Relaxed structures from a DFT study of the etch step (*Ge)(*Si)(*SiH)GeF + HF(g) → (*Ge)(*SiH)GeF2 + *SiH (HF breaking the Ge-Si back bond) on Si0.5Ge0.5(100)-(2×1), with one H on each dimer atom

They can include metastable forms, forms that only their symmetry keeps from distorting, and reference structures, such as a clean host or a free molecule. Many lattices were held, and may come from another functional. Learned potentials proposed many of the starting structures, and made any amorphous part.

A slab (2 F, 28 Ge, 24 H and 28 Si atoms), relaxed in r2SCAN+rVV10 with the first 32 atoms held:
82
Lattice="11.0667 0 0 0 11.0667 0 0 0 25" pbc="T T F"
H 3.598 0.842 6.015
H 9.121 0.841 6.006
H 4.704 1.916 6.021
H 10.257 1.954 6.036
H 0.807 3.582 6.037
H 6.372 3.599 6.017
H 1.93 4.685 6.029
H 7.483 4.721 6.046
H 9.133 6.326 6.044
H 3.584 6.371 6
H 4.724 7.488 6.036
H 10.237 7.505 6.044
H 0.831 9.102 6.049
H 6.342 9.119 6.042
H 1.928 10.234 6.017
H 7.467 10.225 6.018
Ge 2.767 0 6.959
Ge 8.3 0 6.959
Si 0 2.767 6.959
Ge 5.533 2.767 6.959
Ge 2.767 5.533 6.959
Si 8.3 5.533 6.959
Si 0 8.3 6.959
Si 5.533 8.3 6.959
Si 1.383 1.383 8.343
Ge 6.917 1.383 8.343
Si 4.15 4.15 8.343
Ge 9.683 4.15 8.343
Si 1.383 6.917 8.343
Si 6.917 6.917 8.343
Ge 4.15 9.683 8.343
Ge 9.683 9.683 8.343
Si 2.719 2.817 9.685
Si 0.055 5.519 9.714
Ge 5.524 5.533 9.725
Ge 2.749 8.276 9.748
Si 8.286 8.289 9.679
Si 5.541 11.051 9.712
Ge 11.063 0.039 9.77
Ge 8.331 2.74 9.792
Ge 4.101 1.38 10.999
Ge 9.684 6.903 11.025
Si 6.924 4.161 11.061
Si 1.385 9.685 11.077
Ge 6.94 9.671 11.114
Si 9.719 1.4 11.237
Si 1.369 4.151 11.161
Ge 4.16 6.927 11.235
Ge 5.516 2.78 12.375
Si 8.272 5.528 12.358
Ge 11.06 8.338 12.447
Si 2.752 11.031 12.372
Ge 8.307 0.002 12.622
Si 0.041 2.764 12.585
Si 5.614 8.306 12.571
Ge 2.735 5.519 12.682
Si 4.205 9.786 13.741
Si 1.458 1.281 13.832
Ge 9.6 4.201 13.848
Si 6.983 6.826 13.834
Ge 6.797 1.431 13.942
Si 9.698 9.621 13.935
Ge 4.217 4.063 13.987
Ge 1.226 6.95 14.057
H 3.348 8.832 14.494
Si 4.993 0.424 15.141
Si 6.06 5.079 15.128
Si 0.275 10.788 15.135
Ge 3.255 2.15 15.184
Ge 7.754 3.305 15.169
Si 10.429 5.985 15.184
Ge 8.75 7.766 15.159
Ge 1.481 8.765 15.756
H 10.864 0.292 16.426
H 5.731 5.507 16.517
H 5.365 11.044 16.51
H 2.815 2.485 16.624
H 8.179 2.961 16.614
H 10.738 5.532 16.565
H 8.282 8.139 16.578
F 2.868 8.934 16.81
F 0.333 8.188 16.98
